Calculated properties

optB88-vdW//rev-vdW-DF2 run on H2 adsorbed on Ru(10-15) precovered with 3.0 tmm per nm², 1.35 nm² cell, tmm: trimethylenemethane (remark: the same calculation in rev-vdW-DF2 missed its lab check on clean surfaces; it may split as it lands; the search may have missed a lower arrangement of the layer) finished: E_ads − E_ads(clean surface), positive if weaker = 0.27 eV
r2SCAN+rVV10//rev-vdW-DF2 run on NH₂NH/Ir(211) (methylcyclopentadienyl precoverage 1.6 nm⁻²), periodic surface cell of 1.82 square nanometres (remark: the same calculation in rev-vdW-DF2 missed its lab check on clean surfaces; the clean surface's cell may differ in width) finished: E_ads − E_ads(clean surface), positive if weaker = 0.30 eV
RPBE//rev-vdW-DF2 run on MoCp2Cl2 adsorbed on Mo(110) precovered with 1.7 (Cp) per nm², 1.75 nm² cell (remark: the same calculation in rev-vdW-DF2 missed its lab check on clean surfaces; an adsorbed state may be short-lived; it may split as it lands) finished: E_ads − E_ads(clean surface), positive if weaker = 0.82 eV
rev-vdW-DF2 run on OOH(ads) on O-precovered Rh(111) with an O areal density of 11.9 × 10^14 cm⁻², periodic surface cell of 1.01 square nanometres (remark: this method missed its lab check on clean surfaces; the layer rearranges into a higher form than its reference, and a lower one may exist; an adsorbed state may be short-lived; a bond is so stretched that an adsorbate may be little more than its pieces; includes a transfer of charge that depends on the cell, and is probably overstated) finished: E_ads − E_ads(clean surface), positive if weaker = 0.86 eV